Relaxed structures from a DFT study of interstitial H in amorphous In-Sc oxide (In:Sc = 5:1)

They can include metastable forms and reference structures, such as a clean host or a free molecule. Learned potentials proposed many of the starting structures, and made any amorphous part.

A periodic cell (HIn50O90Sc10, charge +1), relaxed in r2SCAN:
151
Lattice="12.5252 0 0 0 12.5252 0 0 0 12.5252" pbc="T T T"
In 1.242 9.646 0.037
O 0.786 7.558 0.147
O 11.603 9.761 0.13
O 8.436 11.347 0.109
In 3.666 11.811 0.141
O 8.463 1.677 0.207
Sc 4.266 2.807 0.237
O 3.453 9.631 0.182
In 0.771 0.969 0.361
O 5.76 11.841 0.52
O 11.126 0.053 0.64
In 2.361 5.838 0.591
In 7.107 9.728 0.613
O 2.894 1.341 0.699
O 9.28 4.852 0.803
In 7.556 3.593 0.891
O 11.916 2.861 1.064
O 3.565 4.255 1.344
O 6.49 5.675 1.312
O 5.829 2.558 1.398
In 11.377 4.921 1.401
In 8.433 6.56 1.747
In 8.865 0.259 1.815
O 10.803 7.082 1.829
O 8.439 8.61 1.758
O 0.785 5.619 2.046
In 3.893 8.747 1.971
O 3.447 6.814 2.075
O 1.648 9.224 2.185
O 5.785 9.704 2.282
O 3.369 11.558 2.276
O 0.648 0.372 2.431
Sc 0.165 7.791 2.395
Sc 11.494 11.532 2.695
In 5.432 11.866 2.675
In 4.738 5.325 2.766
O 9.591 11.071 2.788
O 7.987 3.165 2.945
In 2.584 1.119 3.001
O 10.288 1.232 3.016
O 7.258 0.309 3.112
O 11.679 9.506 3.111
In 12.085 2.242 3.181
Sc 9.651 9.151 3.301
O 4.541 1.172 3.549
Sc 6.254 2.273 3.486
O 1.485 2.844 3.496
O 11.03 4.325 3.49
O 8.665 6.296 3.816
In 2.295 10.464 3.766
In 1.335 4.89 3.982
O 5.714 7.002 3.962
O 3.761 8.998 4.109
In 9.408 2.758 4.337
O 5.647 4.082 4.3
O 0.107 6.844 4.263
In 5.99 9.164 4.371
O 3.272 5.283 4.58
In 10.586 6.076 4.617
O 8.059 9.642 4.617
O 5.641 11.286 4.752
O 11.696 11.933 4.769
O 2.67 12.251 4.865
In 7.006 5.619 4.961
H 12.107 11.076 5.02
In 7.647 11.905 5.097
O 10.387 8.171 5.244
O 11.315 2.37 5.293
In 3.943 7.19 5.282
O 0.945 10.148 5.333
O 6.277 1.468 5.465
O 8.856 0.992 5.649
In 12.521 8.389 5.649
Sc 4.543 0.458 5.662
O 8.235 3.934 5.864
O 0.829 4.536 6.026
In 10.799 0.562 6.316
O 3.358 2.062 6.268
In 4.369 3.91 6.255
O 2.177 7.512 6.402
O 5.479 8.671 6.382
In 1.446 11.85 6.448
O 5.136 5.843 6.531
In 8.6 8.774 6.484
O 7.746 6.785 6.641
O 10.723 5.475 6.75
Sc 7.323 2.278 6.941
In 11.817 3.542 6.972
O 7.762 10.768 7.001
O 0.46 0.834 7.334
In 8.763 5.216 7.537
In 1.629 5.715 7.487
O 4.903 12.03 7.474
O 5.605 2.959 7.804
O 0.049 8.447 7.751
O 10.557 11.626 7.804
In 5.851 10.208 7.914
O 10.602 2.085 7.952
In 2.261 2.276 8.027
In 5.874 7.175 7.967
O 2.067 10.749 8.028
O 3.05 4.289 8.125
O 9.896 8.582 8.077
In 2.388 8.753 8.15
O 7.879 1.022 8.4
Sc 11.13 6.951 8.394
O 7.981 3.733 8.689
O 7.216 8.621 8.707
O 0.431 3.031 8.751
O 4.451 8.808 8.836
In 11.424 9.95 8.84
In 8.609 11.627 8.761
O 0.015 5.68 8.991
O 2.424 6.867 9.077
In 11.964 0.927 9.258
O 9.398 6.243 9.309
In 4.934 0.307 9.395
O 2.842 0.887 9.422
In 9.166 2.235 9.449
O 5.651 5.865 9.608
In 6.124 3.642 9.768
O 6.74 11.495 9.836
Sc 8.768 8.274 9.856
In 3.519 5.339 10.016
In 1.991 11.474 9.981
O 12.349 11.479 9.983
O 9.56 10.191 10.123
O 11.501 8.068 10.191
O 1.886 9.163 10.436
O 10.007 0.572 10.482
In 0.894 7.136 10.541
In 12.454 4.064 10.553
O 4.028 11.257 10.615
O 10.258 3.475 10.741
O 5.889 1.625 10.754
In 4.222 8.918 10.917
O 12.522 1.88 11.145
O 4.477 3.871 11.078
O 1.656 5.128 11.217
Sc 9.323 5.303 11.205
O 7.355 4.562 11.417
In 7.103 0.171 11.632
O 3.888 6.789 11.647
O 8.969 7.311 11.724
In 10.486 11.245 11.68
O 11.395 5.592 11.811
In 5.972 6.273 11.814
O 6.191 8.438 11.768
O 1.576 11.69 12.123
In 10.539 1.945 12.242
In 10.967 7.782 12.298

A periodic cell (HIn50O90Sc10, charge +1), relaxed in HSE06:
151
Lattice="12.5252 0 0 0 12.5252 0 0 0 12.5252" pbc="T T T"
In 1.229 9.65 0.03
O 11.595 9.748 0.047
O 0.787 7.567 0.134
O 8.392 11.336 0.119
In 3.645 11.813 0.15
O 8.466 1.667 0.211
O 3.435 9.637 0.183
Sc 4.24 2.833 0.267
In 0.769 0.955 0.356
O 5.717 11.899 0.536
O 11.128 0.048 0.626
In 2.356 5.858 0.598
In 7.114 9.696 0.644
O 2.881 1.347 0.708
O 9.272 4.861 0.806
In 7.559 3.593 0.896
O 11.885 2.873 1.067
O 6.502 5.681 1.322
O 5.82 2.599 1.404
O 3.552 4.28 1.357
In 11.382 4.933 1.398
In 8.825 0.296 1.834
In 8.438 6.541 1.782
O 10.812 7.076 1.797
O 8.437 8.583 1.78
O 3.505 6.836 2.019
In 3.877 8.775 1.975
O 0.79 5.641 2.058
O 1.637 9.226 2.19
O 5.775 9.721 2.285
O 3.351 11.559 2.288
O 0.636 0.398 2.426
Sc 0.136 7.818 2.399
Sc 11.449 11.608 2.716
In 5.41 11.874 2.679
In 4.74 5.348 2.77
O 9.553 11.101 2.772
O 7.999 3.1 2.939
In 2.565 1.124 3.014
O 10.306 1.211 3.014
O 7.227 0.311 3.121
O 11.644 9.545 3.061
In 12.07 2.277 3.172
Sc 9.639 9.197 3.299
Sc 6.237 2.28 3.488
O 1.469 2.851 3.504
O 11.039 4.335 3.485
O 4.522 1.178 3.555
O 8.67 6.238 3.831
In 2.285 10.463 3.775
In 1.344 4.899 3.981
O 5.72 7.014 3.986
O 3.752 9 4.109
O 5.654 4.1 4.294
O 0.088 6.879 4.266
In 9.397 2.733 4.353
In 5.975 9.173 4.379
O 3.273 5.316 4.551
In 10.591 6.073 4.625
O 8.041 9.642 4.622
O 5.634 11.291 4.75
O 11.661 11.936 4.773
O 2.668 12.241 4.887
In 7.001 5.623 4.976
H 12.12 11.105 5.014
In 7.628 11.905 5.105
O 10.371 8.18 5.222
O 11.294 2.373 5.299
In 3.947 7.194 5.291
O 0.912 10.165 5.32
O 6.272 1.473 5.47
O 8.86 0.97 5.64
Sc 4.544 0.46 5.665
In 12.491 8.41 5.652
O 8.23 3.918 5.876
O 0.821 4.564 6.02
In 10.799 0.556 6.331
O 3.383 2.079 6.282
In 4.397 3.913 6.283
O 2.2 7.502 6.427
O 5.471 8.665 6.389
O 5.129 5.849 6.538
In 8.597 8.762 6.475
In 1.466 11.82 6.478
O 10.716 5.46 6.746
O 7.749 6.77 6.652
Sc 7.324 2.274 6.948
In 11.833 3.538 6.961
O 7.744 10.742 6.996
O 0.471 0.807 7.328
In 8.767 5.2 7.542
In 1.641 5.708 7.492
O 4.94 12.031 7.475
O 0.038 8.459 7.734
O 5.638 2.993 7.806
O 10.522 11.588 7.771
In 5.843 10.19 7.91
O 10.644 2.071 7.961
In 2.278 2.274 8.028
In 5.873 7.166 7.981
O 2.164 10.721 8.009
O 3.053 4.285 8.13
O 9.895 8.564 8.063
In 2.411 8.728 8.162
O 7.925 1.014 8.378
Sc 11.142 6.946 8.396
O 0.451 3.028 8.742
O 8.007 3.72 8.71
O 7.212 8.603 8.717
In 8.597 11.61 8.737
In 11.41 9.954 8.835
O 4.465 8.797 8.861
O 0.024 5.673 8.98
O 2.428 6.849 9.089
In 12.007 0.939 9.268
O 9.415 6.228 9.3
In 4.939 0.285 9.396
O 2.856 0.864 9.387
In 9.198 2.215 9.438
O 5.648 5.851 9.615
In 6.139 3.641 9.782
Sc 8.785 8.262 9.83
O 6.754 11.496 9.836
O 12.408 11.485 9.888
In 3.525 5.323 10.031
In 2.017 11.45 9.961
O 9.567 10.192 10.111
O 11.521 8.05 10.168
O 1.903 9.154 10.434
O 10.053 0.573 10.491
In 12.46 4.068 10.546
In 0.906 7.134 10.539
O 4.031 11.263 10.631
O 5.932 1.611 10.7
O 10.258 3.466 10.743
In 4.217 8.905 10.935
O 4.469 3.834 11.075
O 0.018 1.897 11.154
O 1.653 5.135 11.227
Sc 9.327 5.299 11.207
O 7.349 4.575 11.431
In 7.072 0.153 11.637
O 3.9 6.776 11.636
O 8.985 7.317 11.686
In 10.425 11.24 11.704
O 11.393 5.58 11.807
In 5.973 6.277 11.831
O 6.169 8.434 11.814
O 1.572 11.686 12.109
In 10.544 1.938 12.236
In 10.973 7.768 12.271

A periodic cell (HIn50O90Sc10, charge +1), relaxed in r2SCAN:
151
Lattice="12.5252 0 0 0 12.5252 0 0 0 12.5252" pbc="T T T"
O 0.818 7.59 0.136
In 1.15 9.718 0.089
O 11.528 9.728 0.117
In 3.635 11.812 0.122
O 8.501 11.429 0.164
O 8.46 1.743 0.282
Sc 4.294 2.809 0.275
O 3.32 9.622 0.325
In 0.702 0.97 0.375
O 11.078 0.172 0.529
In 7.116 9.894 0.475
O 5.776 11.867 0.468
In 2.337 5.856 0.579
O 2.896 1.352 0.685
O 9.327 4.803 0.771
O 12.034 2.83 1.024
In 7.569 3.639 0.96
O 6.515 5.723 1.323
O 3.519 4.24 1.363
In 11.421 4.819 1.396
O 5.844 2.597 1.484
O 8.461 8.69 1.52
In 8.537 6.616 1.581
O 10.835 6.989 1.672
In 4.48 8.536 1.655
In 9.149 0.199 1.866
O 0.792 5.621 2.041
O 3.486 6.858 2.01
O 3.494 11.634 2.242
O 1.023 9.64 2.267
O 6.002 9.805 2.319
O 0.702 0.168 2.407
Sc 0.082 7.71 2.387
In 5.549 11.959 2.644
O 10.159 1.702 2.831
In 4.647 5.27 2.813
O 10.017 11.146 2.916
In 2.626 1.077 2.955
O 7.397 0.363 3.098
O 7.838 3.656 3.141
Sc 9.371 9.304 3.136
Sc 12.021 10.957 3.253
In 12.113 1.742 3.431
O 1.409 2.691 3.541
O 11.053 4.442 3.52
O 11.321 9 3.486
O 4.576 1.225 3.575
Sc 6.273 2.311 3.563
In 2.521 10.406 3.614
O 8.79 6.613 3.714
O 3.867 8.893 3.874
In 1.22 4.749 3.961
O 5.742 6.935 3.984
In 9.469 2.996 4.288
O 0.156 6.805 4.273
O 5.566 4.086 4.449
O 3.171 5.302 4.447
In 5.988 9.198 4.402
In 7.213 5.519 4.634
In 10.64 6.119 4.639
O 8.072 9.623 4.676
O 5.646 11.318 4.729
H 10.743 8.557 4.788
O 2.71 12.178 4.838
O 11.993 12.348 4.814
O 0.858 10.135 4.935
In 3.895 7.17 5.166
In 7.574 12.05 5.207
O 11.288 2.489 5.338
O 6.275 1.433 5.509
O 8.858 1.103 5.605
O 10.517 8.052 5.636
Sc 4.475 0.451 5.697
In 0.309 8.324 5.685
O 8.269 4.004 5.846
O 0.874 4.568 6.056
In 1.16 11.838 6.183
In 10.752 0.637 6.309
O 3.377 2.076 6.299
In 4.356 3.939 6.318
O 2.207 7.619 6.377
O 5.495 8.74 6.39
O 7.585 6.739 6.543
In 8.43 8.774 6.602
O 10.692 5.47 6.753
O 4.528 5.983 6.784
Sc 7.339 2.348 6.926
In 11.831 3.612 7.024
O 7.737 10.824 7.056
O 0.548 0.83 7.413
In 8.707 5.291 7.517
In 1.789 5.716 7.471
O 4.911 12.056 7.53
O 5.661 3.105 7.786
O 0.081 8.496 7.756
O 10.544 11.668 7.783
In 5.764 7.185 7.941
O 1.886 10.794 7.881
O 10.599 2.093 7.953
In 2.219 2.185 8.038
In 5.838 10.236 7.954
O 9.871 8.6 8.078
In 2.393 8.833 8.177
O 3.015 4.18 8.261
Sc 11.167 6.969 8.304
O 7.818 1.058 8.357
O 0.414 3.05 8.75
O 8.005 3.785 8.695
O 7.212 8.583 8.688
In 11.407 9.975 8.795
In 8.62 11.694 8.836
O 0.065 5.722 8.923
O 4.449 8.863 8.878
O 2.47 6.908 9.061
In 11.927 0.924 9.241
O 9.433 6.256 9.27
In 9.146 2.247 9.418
In 4.957 0.283 9.479
O 2.888 0.894 9.502
O 5.659 5.899 9.619
In 6.154 3.682 9.786
Sc 8.823 8.251 9.828
In 1.948 11.508 9.898
In 3.508 5.321 10.017
O 12.288 11.473 10
O 6.773 11.556 9.964
O 11.501 8.067 10.141
O 9.541 10.178 10.137
O 9.837 0.527 10.418
O 1.868 9.198 10.41
In 12.47 4.054 10.534
In 0.902 7.138 10.505
O 3.986 11.194 10.619
O 10.25 3.464 10.702
O 5.848 1.697 10.795
In 4.054 8.931 10.961
O 12.485 1.861 11.092
O 1.665 5.127 11.201
Sc 9.332 5.272 11.152
O 4.626 4.077 11.256
O 7.386 4.551 11.432
O 3.814 6.812 11.627
In 7.187 0.33 11.703
O 8.945 7.275 11.699
In 10.516 11.27 11.658
O 11.415 5.562 11.751
In 5.862 6.14 11.841
O 1.559 11.723 12.063
In 10.994 7.747 12.213
O 5.856 8.434 12.204
In 10.524 2.042 12.264

A periodic cell (HIn50O90Sc10, charge +1), relaxed in HSE06:
151
Lattice="12.5252 0 0 0 12.5252 0 0 0 12.5252" pbc="T T T"
O 0.814 7.601 0.135
In 1.133 9.726 0.092
O 11.518 9.724 0.081
In 3.618 11.813 0.133
O 8.485 11.423 0.186
O 8.463 1.736 0.287
Sc 4.268 2.835 0.291
O 3.302 9.627 0.324
In 0.676 0.978 0.376
O 11.073 0.179 0.5
In 7.116 9.883 0.495
O 5.754 11.882 0.48
In 2.329 5.871 0.585
O 2.88 1.359 0.695
O 9.311 4.822 0.771
O 12.018 2.876 0.902
In 7.566 3.637 0.951
O 6.518 5.727 1.319
O 3.513 4.265 1.369
In 11.412 4.816 1.393
O 5.828 2.616 1.472
O 8.443 8.667 1.546
In 8.533 6.601 1.627
O 10.832 6.985 1.657
In 4.464 8.566 1.652
In 9.16 0.232 1.878
O 0.784 5.627 2.043
O 3.516 6.871 1.975
O 1.004 9.649 2.275
O 5.989 9.81 2.323
O 3.487 11.63 2.252
O 0.695 0.173 2.417
Sc 0.055 7.712 2.39
In 5.542 11.961 2.647
O 10.219 1.698 2.842
In 4.65 5.296 2.811
In 2.624 1.079 2.941
O 10.033 11.176 2.911
O 7.39 0.356 3.093
O 7.845 3.576 3.111
Sc 9.358 9.355 3.127
Sc 12.025 10.943 3.276
In 12.136 1.683 3.533
Sc 6.264 2.321 3.55
O 1.398 2.687 3.536
O 11.046 4.449 3.521
O 11.288 9.012 3.47
O 4.566 1.217 3.576
In 2.514 10.408 3.624
O 8.783 6.529 3.738
O 3.854 8.897 3.879
In 1.231 4.753 3.952
O 5.736 6.944 3.995
In 9.481 3.005 4.262
O 0.144 6.824 4.268
O 5.571 4.1 4.438
O 3.165 5.336 4.416
In 5.98 9.196 4.401
In 7.184 5.539 4.69
In 10.644 6.106 4.658
O 8.065 9.565 4.672
O 5.652 11.317 4.728
H 10.745 8.537 4.777
O 0.853 10.127 4.945
O 2.704 12.171 4.856
O 11.999 12.341 4.856
In 3.891 7.17 5.178
In 7.543 12.088 5.222
O 11.273 2.484 5.362
O 6.268 1.44 5.507
O 8.859 1.105 5.583
O 10.534 8.04 5.624
Sc 4.466 0.461 5.695
In 0.318 8.313 5.696
O 8.27 4.007 5.837
O 0.863 4.593 6.043
In 1.172 11.821 6.211
In 10.723 0.629 6.325
O 3.396 2.089 6.323
In 4.381 3.939 6.345
O 2.206 7.596 6.4
O 5.474 8.726 6.38
O 7.596 6.734 6.566
In 8.433 8.768 6.6
O 10.695 5.457 6.767
O 4.589 5.976 6.753
Sc 7.343 2.359 6.917
In 11.848 3.607 7.023
O 7.725 10.818 7.037
O 0.594 0.818 7.443
In 8.718 5.281 7.521
In 1.76 5.699 7.498
O 4.932 12.057 7.53
O 5.688 3.124 7.79
O 0.07 8.502 7.752
O 10.528 11.652 7.774
In 5.817 10.219 7.902
O 1.92 10.773 7.884
O 10.648 2.073 7.963
In 5.765 7.183 7.954
In 2.237 2.188 8.061
O 9.869 8.593 8.071
In 2.393 8.815 8.192
O 7.871 1.054 8.306
O 3.028 4.195 8.258
Sc 11.168 6.97 8.323
O 0.444 3.09 8.738
O 8.019 3.772 8.687
O 7.206 8.591 8.667
In 11.394 9.972 8.794
In 8.605 11.687 8.824
O 0.066 5.735 8.932
O 4.449 8.864 8.881
O 2.465 6.896 9.069
In 11.951 0.906 9.24
O 9.428 6.258 9.265
In 9.17 2.238 9.39
In 4.971 0.259 9.488
O 2.911 0.875 9.491
O 5.655 5.898 9.627
In 6.166 3.684 9.793
Sc 8.817 8.252 9.811
In 1.959 11.5 9.896
In 3.51 5.322 10.028
O 12.307 11.46 9.968
O 6.796 11.588 9.98
O 11.51 8.065 10.137
O 9.539 10.184 10.124
O 9.852 0.537 10.417
O 1.88 9.191 10.412
In 12.471 4.045 10.549
In 0.902 7.138 10.511
O 3.983 11.197 10.638
O 10.24 3.47 10.684
O 5.888 1.69 10.754
In 4.05 8.935 10.965
O 12.506 1.849 11.056
O 4.614 4.052 11.242
O 1.66 5.138 11.21
Sc 9.336 5.284 11.16
O 7.379 4.565 11.432
O 3.828 6.811 11.621
In 7.173 0.328 11.725
O 11.405 5.564 11.74
O 8.952 7.296 11.666
In 10.489 11.267 11.658
In 5.861 6.146 11.849
O 1.551 11.727 12.067
In 10.514 2.029 12.215
In 10.985 7.742 12.203
O 5.846 8.456 12.211

A periodic cell (HIn50O90Sc10, charge -1), relaxed in r2SCAN:
151
Lattice="12.5252 0 0 0 12.5252 0 0 0 12.5252" pbc="T T T"
O 0.832 7.562 0.146
In 1.306 9.674 0.111
O 8.474 11.329 0.124
In 3.694 11.832 0.136
Sc 4.285 2.76 0.17
O 3.456 9.665 0.204
O 8.514 1.576 0.283
O 11.747 9.828 0.266
In 0.744 0.923 0.366
O 5.775 11.877 0.54
O 11.126 0.115 0.582
In 2.374 5.854 0.574
In 7.127 9.771 0.606
O 2.894 1.336 0.717
In 7.585 3.477 0.828
O 9.25 4.848 0.8
O 11.864 2.906 1.065
O 6.451 5.568 1.143
O 3.527 4.217 1.252
O 5.805 2.585 1.43
In 11.348 4.979 1.387
In 8.316 6.502 1.713
In 9.004 0.183 1.844
O 8.348 8.542 1.793
O 10.829 7.154 1.871
In 3.978 8.706 1.919
O 0.797 5.64 2.058
O 3.542 6.767 2.055
O 1.724 9.162 2.26
O 5.819 9.726 2.281
O 3.394 11.554 2.293
Sc 0.221 7.754 2.437
O 0.643 0.358 2.461
In 4.796 5.182 2.648
In 5.463 11.872 2.684
O 9.746 10.996 2.789
O 8.06 3.042 2.891
In 2.592 1.09 3.02
O 7.333 0.246 3.118
In 12.091 2.28 3.15
Sc 11.604 11.569 3.128
O 10.395 1.085 3.167
Sc 9.639 9.097 3.286
O 11.773 9.443 3.386
Sc 6.3 2.228 3.49
O 1.495 2.841 3.468
O 11.056 4.327 3.465
O 4.563 1.165 3.559
O 8.669 6.208 3.761
In 2.461 10.406 3.827
O 5.801 6.953 3.897
In 1.318 4.879 4.001
O 3.913 8.914 4.093
O 5.714 4.048 4.258
O 0.09 6.862 4.321
In 6.062 9.151 4.345
In 9.431 2.754 4.355
O 3.317 5.148 4.47
In 10.593 6.079 4.596
O 8.099 9.733 4.595
O 5.611 11.277 4.759
O 2.629 12.266 4.881
In 7.039 5.589 4.972
In 3.979 7.034 5.098
O 11.906 11.816 5.088
O 10.219 8.141 5.214
In 7.613 11.928 5.152
O 11.335 2.417 5.301
In 12.265 8.7 5.416
O 6.289 1.427 5.482
O 1.432 9.833 5.508
Sc 4.511 0.434 5.688
O 8.859 1.012 5.687
O 8.282 3.93 5.823
O 0.887 4.497 6.036
In 10.816 0.606 6.31
O 3.369 2.071 6.253
In 4.384 3.892 6.279
In 1.172 11.777 6.308
O 2.42 7.346 6.391
O 5.972 8.745 6.415
O 5.192 5.832 6.477
In 8.46 8.799 6.518
O 10.775 5.493 6.715
O 7.777 6.743 6.667
Sc 7.354 2.287 6.947
In 11.837 3.561 6.995
O 7.841 10.855 7.069
O 0.51 0.878 7.384
In 8.854 5.24 7.533
In 1.663 5.721 7.49
O 4.919 12.017 7.496
O 0.008 8.495 7.554
O 5.586 2.893 7.823
In 2.353 8.816 7.867
O 10.629 11.759 7.888
In 2.236 2.237 8.002
O 10.558 2.156 7.975
In 5.894 7.184 7.952
In 5.954 10.251 8.018
O 1.833 10.783 8.03
O 3.079 4.287 8.127
O 9.854 8.597 8.064
Sc 11.183 7.023 8.322
O 7.836 1.099 8.48
O 7.941 3.774 8.541
O 0.456 3.084 8.743
O 4.42 8.862 8.702
In 11.432 9.979 8.806
In 8.674 11.74 8.837
O 7.205 8.593 8.865
O 0.047 5.738 8.967
O 2.454 6.965 9.045
In 11.898 0.922 9.248
O 9.532 6.242 9.324
In 4.916 0.321 9.406
O 2.846 0.906 9.445
In 9.102 2.374 9.519
O 5.689 5.847 9.604
In 6.121 3.582 9.769
Sc 8.791 8.229 9.935
O 6.756 11.529 9.853
In 3.543 5.385 9.994
In 1.948 11.497 9.968
O 11.595 8.145 10.12
O 9.594 10.245 10.092
O 12.294 11.49 10.068
O 9.926 0.627 10.456
In 12.487 4.109 10.514
In 0.96 7.228 10.504
O 1.899 9.23 10.486
O 4.008 11.258 10.591
O 10.418 3.508 10.703
In 4.109 9.01 10.824
O 5.757 1.569 10.879
O 4.463 3.87 11.033
O 0.031 1.872 11.135
O 7.694 3.834 11.219
O 1.649 5.18 11.196
Sc 9.271 5.225 11.18
O 8.09 6.83 11.501
O 3.89 6.844 11.597
In 7.135 0.191 11.662
In 6.029 6.536 11.717
In 10.558 11.191 11.705
O 11.292 5.728 11.835
O 5.994 8.672 11.822
H 9.485 8.616 11.926
O 1.62 11.713 12.118
In 10.555 1.95 12.189
In 11.054 7.868 12.306

A periodic cell (HIn50O90Sc10, charge -1), relaxed in HSE06:
151
Lattice="12.5252 0 0 0 12.5252 0 0 0 12.5252" pbc="T T T"
O 0.838 7.564 0.123
In 1.303 9.67 0.097
O 8.451 11.319 0.141
In 3.678 11.834 0.142
Sc 4.253 2.793 0.207
O 3.443 9.669 0.205
O 11.751 9.817 0.211
In 0.739 0.905 0.349
O 8.512 1.579 0.274
O 11.128 0.113 0.55
O 5.738 11.933 0.545
In 2.368 5.873 0.571
In 7.149 9.735 0.63
O 2.877 1.341 0.721
O 9.233 4.879 0.812
In 7.583 3.483 0.852
O 11.829 2.924 1.056
O 6.448 5.615 1.176
O 3.518 4.25 1.269
O 5.793 2.617 1.439
In 11.341 4.993 1.381
In 8.986 0.199 1.85
In 8.307 6.488 1.778
O 10.854 7.153 1.849
O 8.365 8.523 1.817
In 3.976 8.73 1.919
O 3.566 6.797 2.006
O 0.799 5.656 2.062
O 1.708 9.172 2.248
O 5.821 9.742 2.28
O 3.389 11.555 2.297
O 0.631 0.374 2.446
Sc 0.208 7.765 2.446
In 4.787 5.227 2.66
In 5.454 11.883 2.68
O 9.737 11.027 2.806
O 8.053 3.026 2.906
In 2.575 1.09 3.025
O 7.316 0.252 3.113
O 10.4 1.098 3.145
In 12.076 2.309 3.127
Sc 11.59 11.607 3.151
Sc 9.637 9.131 3.303
O 11.747 9.464 3.384
Sc 6.276 2.242 3.491
O 1.478 2.843 3.472
O 11.052 4.338 3.457
O 4.546 1.168 3.562
O 8.67 6.161 3.799
In 2.453 10.406 3.818
O 5.802 6.968 3.928
In 1.334 4.886 3.986
O 3.906 8.921 4.081
O 5.704 4.067 4.252
O 0.071 6.88 4.319
In 9.421 2.743 4.365
O 3.312 5.209 4.447
In 6.049 9.163 4.35
In 10.599 6.071 4.611
O 8.083 9.721 4.606
O 5.614 11.285 4.752
O 2.632 12.264 4.886
In 7.023 5.585 4.994
In 3.991 7.06 5.131
In 7.603 11.929 5.148
O 11.918 11.861 5.093
O 10.208 8.139 5.205
O 11.319 2.422 5.299
In 12.249 8.701 5.414
O 6.283 1.43 5.483
O 1.386 9.854 5.461
Sc 4.51 0.434 5.686
O 8.865 0.996 5.662
O 8.264 3.912 5.85
O 0.881 4.541 6.019
In 10.808 0.603 6.316
O 3.397 2.079 6.289
In 4.399 3.895 6.326
In 1.183 11.765 6.312
O 2.443 7.362 6.431
O 5.913 8.723 6.41
O 5.183 5.831 6.489
In 8.457 8.778 6.519
O 10.756 5.468 6.717
O 7.768 6.727 6.682
Sc 7.343 2.284 6.948
In 11.865 3.562 6.972
O 7.825 10.826 7.052
O 0.557 0.854 7.415
In 8.843 5.224 7.548
In 1.676 5.72 7.493
O 12.517 8.509 7.544
O 4.947 12.017 7.496
O 5.633 2.946 7.826
In 2.376 8.795 7.927
O 10.615 11.728 7.864
O 10.633 2.122 7.956
In 2.25 2.226 8.028
In 5.888 7.173 7.971
In 5.943 10.23 7.992
O 1.917 10.767 8.002
O 3.075 4.284 8.13
O 9.851 8.584 8.057
Sc 11.185 7.02 8.324
O 7.897 1.069 8.421
O 7.991 3.753 8.609
O 0.472 3.104 8.73
O 4.44 8.848 8.738
O 7.21 8.587 8.833
In 11.417 9.968 8.799
In 8.667 11.7 8.81
O 0.054 5.741 8.952
O 2.458 6.939 9.062
In 11.941 0.9 9.253
O 9.543 6.234 9.312
In 4.927 0.283 9.415
O 2.869 0.881 9.44
In 9.177 2.313 9.447
O 5.676 5.83 9.61
In 6.134 3.572 9.801
O 6.776 11.52 9.849
Sc 8.788 8.214 9.915
In 1.973 11.47 9.947
In 3.544 5.362 10.015
O 12.33 11.47 10.019
O 11.608 8.131 10.107
O 9.6 10.241 10.089
O 9.969 0.615 10.447
In 12.465 4.12 10.5
In 0.963 7.217 10.5
O 1.924 9.216 10.47
O 4.016 11.249 10.607
O 10.377 3.497 10.698
O 5.835 1.557 10.804
In 4.126 8.995 10.85
O 4.42 3.804 11.015
O 0.032 1.883 11.13
O 1.633 5.18 11.202
Sc 9.234 5.225 11.18
O 7.583 3.977 11.309
O 8.086 6.863 11.428
O 3.914 6.823 11.589
In 7.126 0.167 11.666
In 6.053 6.52 11.723
In 10.546 11.184 11.7
O 11.28 5.712 11.826
H 9.495 8.603 11.92
O 5.989 8.66 11.868
O 1.621 11.707 12.1
In 10.553 1.945 12.177
In 11.059 7.854 12.292
